Computed values

Task: estimate the r²SCAN result for Sn2SiGeO8 (Immm).
Answer: Si–neighbour distance averaged over the 6 closest atoms 1.828 Å

Q: What does PBE give for SnSi3O8 (P2/m)?
A: The Si–neighbour distance averaged over the 6 closest atoms is 1.823 Å.